Calculated properties

Pb2Cs3I3Br4 (space group #71) by r²SCAN+rVV10 => nearest-neighbour Pb–Br distance 2.91 Å, nearest-neighbour Pb–I distance 3.14 Å, nearest-neighbour Cs–Br distance 3.51 Å, nearest-neighbour Cs–I distance 3.94 Å
Al4CuPtSr2 (space group #38) by r2SCAN meta-GGA => nearest-neighbour Cu–Al distance 2.49 Å, nearest-neighbour Pt–Al distance 2.55 Å, nearest-neighbour Sr–Pt distance 3.13 Å, nearest-neighbour Sr–Cu distance 3.15 Å
PtPdMo (space group #59) by r2SCAN meta-GGA => nearest-neighbour Pd–Pt distance 2.71 Å, nearest-neighbour Mo–Pt distance 2.74 Å
Nb4Mg2K2O13 (space group #12) by r2SCAN meta-GGA => nearest-neighbour Nb–O distance 1.80 Å, nearest-neighbour Mg–O distance 1.99 Å, nearest-neighbour K–O distance 2.72 Å
AmTh3O8 (space group #166) by r2SCAN meta-GGA => nearest-neighbour Am–O distance 2.28 Å, nearest-neighbour Th–O distance 2.37 Å
FeZnAg2O4 (space group #10) by r²SCAN+U => nearest-neighbour Fe–O distance 1.93 Å, nearest-neighbour Ag–O distance 2.04 Å, nearest-neighbour Zn–O distance 2.08 Å
Mg5NbRh6 (space group Cmmm) by r2SCAN meta-GGA => nearest-neighbour Nb–Rh distance 2.62 Å, nearest-neighbour Mg–Rh distance 2.65 Å
Fe4MnHf (space group #216) by r2SCAN meta-GGA => Fe–Fe nearest-neighbor distance 2.41 Å, nearest-neighbour Hf–Fe distance 2.84 Å, nearest-neighbour Mn–Fe distance 2.84 Å
UCa2O5 (space group #14) by r2SCAN meta-GGA => nearest-neighbour U–O distance 1.96 Å, nearest-neighbour Ca–O distance 2.26 Å
Mg4Ba3Si4 (space group #71) by r2SCAN meta-GGA => Si–Si nearest-neighbor distance 2.47 Å, nearest-neighbour Mg–Si distance 2.82 Å, nearest-neighbour Ba–Si distance 3.34 Å
D019 Co3Mo (space group #194) by r2SCAN meta-GGA => Co–Co nearest-neighbor distance 2.48 Å, nearest-neighbour Mo–Co distance 2.54 Å
Au2MgSr2 (space group #71) by r2SCAN meta-GGA => nearest-neighbour Mg–Au distance 2.82 Å, nearest-neighbour Sr–Au distance 3.29 Å
CeCaNa2F8 (space group #119) by r2SCAN meta-GGA => nearest-neighbour Ce–F distance 2.27 Å, nearest-neighbour Ca–F distance 2.35 Å, nearest-neighbour Na–F distance 2.40 Å
Ir19Ca5Si12 (space group #189) by r2SCAN meta-GGA => nearest-neighbour Ir–Si distance 2.33 Å, nearest-neighbour Ca–Si distance 3.02 Å, nearest-neighbour Ca–Ir distance 3.06 Å
SrV2O9P2 (space group #62) by r²SCAN+U => nearest-neighbour P–O distance 1.51 Å, nearest-neighbour V–O distance 1.88 Å, nearest-neighbour Sr–O distance 2.44 Å
AlCuHf4N2 (space group #187) by r2SCAN meta-GGA => nearest-neighbour Hf–N distance 2.23 Å, nearest-neighbour Hf–Cu distance 2.78 Å, nearest-neighbour Hf–Al distance 2.93 Å